Calculated properties

According to r²SCAN, an additional lanthanum atom in the amorphous CaMgSi<sub>2</sub>O<sub>6</sub> matrix (charge +2, mean over cells' lowest sites) (remark: this method missed its lab check; a learned potential made the glass; charge or spin leaves the guest in some cells) has a separation of the lanthanum atom from its closest neighbor of 2.28 angstrom.

At the r²SCAN level, an additional lanthanum atom in the amorphous Si<sub>4</sub>O<sub>5</sub>N<sub>2</sub> matrix (charge +3, mean over cells' lowest sites) (remark: this method missed its lab check; a learned potential made the glass) shows a separation of the lanthanum atom from its closest neighbor of 2.36 angstrom.